Compound; Symmetry; Theory; Result
BaGa2PbO6; R-3; PBEsol; "lowest optical phonon frequency at Γ (imaginary shown as negative) 70.34 cm⁻¹; orientationally averaged electronic relative permittivity εr,∞ 3.906; mean long-wavelength refractive index 1.976; birefringence Δn (ne − no) -0.216"
Ba3Pd3Zn3CdSi2; Cm; r2SCAN; lowest optical phonon frequency at Γ (imaginary shown as negative) 41.32 cm⁻¹
Hf3ZrNb2N6; P-6m2; MACE-MPA-0 (machine-learned potential); lowest optical phonon frequency at Γ (imaginary shown as negative) 68.68 cm⁻¹
CaPdCu2; R3m; PET-OMat-S (machine-learned potential); lowest optical phonon frequency at Γ (imaginary shown as negative) 80.22 cm⁻¹